DFT results

PBE+D3(BJ) gives NbMoS₂Se₂ in P3m1, trigonal (remark: doubtful: the average over energy may be far from the value at the Fermi level itself, and can even change the other way) a N(E) within ~0.4 eV of E_F of 0.381 states/eV per atom.